Calculated properties

With DFT (r2SCAN), we obtain for the O atom (of those within 4 Å) whose 1s level changes most at an O vacancy holding one H (charge -1; with two electrons trapped on metals) in amorphous multicomponent oxide with In, Ga and Zn cations in a mole ratio of 1:2:1 (remark: such values missed their lab check; a learned potential made the glass; some sites may ionize in a larger cell; some sites aren't minima in HSE06; some sites include a lasting rearrangement of the glass; most sites are probably less stable than at charge +1) a size of the quadrupole coupling C_Q of ¹⁷O, mean over the 4 sites where it's bonded to 1 In, 1 Ga and 1 Zn of 3.85 MHz.